Simulation summary

dissociation of adsorbed CO2 into adsorbed CO and O on C-precovered Ir(111) (3.9 C atoms per nm²), 1.03 nm² cell; RPBE//rev-vdW-DF2 (remark: the search may have missed a lower arrangement of the layer); reverse activation barrier from the separately adsorbed products 1.21 eV; energy of the transition state relative to the gas-phase reactant 1.61 eV; energy of the transition state less that on the clean surface, both relative to the gas 0.52 eV
InGaZnO4 (amorphous, low density, 4.75 g/cm³), In atom (bonded to 5 O at 2.03 to 2.40 Å), defect-free, quenched sample 1; LAK on r2SCAN geometries (remark: such values missed their lab check, which had only other elements; a learned potential made the glass); quadrupole coupling C_Q of ¹¹⁵In 314 MHz
Al(Me-amd)Cl adsorbed on Al/Rh-terminated RhAl(110), Me-amd: N,N'-dimethylacetamidinate; rev-vdW-DF2; C-C bond length within the adsorbate 1.49 Å; Al-Cl bond length within the adsorbate 2.15 Å
c-In2O3, vacancy-C pair (V_O–C_O), charge +1, spin 1/2, about C1 symmetry, nucleus: In with 1 C at 2.11 Å and 4 O at 2.11 to 2.26 Å, 2.11 Å from the atom with the most spin; DD-PBE0 on HSE06 geometries (remark: this charge is never the stable one); quadrupole coupling eQVzz/h of ¹¹⁵In -461 MHz; net spin on the atom (in its Voronoi cell) -0.005 electrons
Ni3Si in Pm-3m, F trapped at a vacancy of Si, F next to 12 Ni; PBEsol on rescaled r2SCAN geometries (remark: not checked against measurements); binding energy of interstitial F to the vacancy (positive if they attract, without zero-point energy) 2.95 eV
an isolated pair of neutral Cu and Kr atoms, lowest electronic state found, relative to the separate atoms; scalar-relativistic CCSD(T) (remark: not checked against measurements); interaction energy (0.8 Å apart) 305.4 eV; interaction energy (0.9 Å apart) 178.9 eV; interaction energy (1 Å apart) 109.3 eV; interaction energy (1.1 Å apart) 68.93 eV; interaction energy (1.2 Å apart) 44.23 eV; interaction energy (1.3 Å apart) 28.53 eV
Rh in Fm-3m, Al-O pair (Al on Rh's site and interstitial O), 108-site supercell, 4.18 Å apart, sharing 1 host neighbour, O beside 4 Rh; DFT-r2SCAN; shortest O-Rh distance 1.91 Å
clean Si(001)-2×1 with rebonded SB steps, reaction SiH2Cl2(g) → SiHCl2* + H* (dissociative adsorption) at two neighbouring rebonded atoms at a step's foot (bare Si and bare Si), 4.73 nm² cell; rev-vdW-DF2//r2SCAN+rVV10 (remark: r2SCAN+rVV10 missed its lab check on barriers; a structure isn't fully relaxed; its electronic state is in doubt; the steps were kept buckled, though a level form with spins is lower in some methods); reverse barrier 1.88 eV